[PBEsol] diamond-cubic Ge (Fd-3m), Ti on Ge's site, neutral (remark: from a small supercell, whose images affect the defect strongly; the host's gap nearly or wholly closes in this functional): stretching force constant between Ti and Ge (the 4 nearest Ge) = 7.3 eV/Å²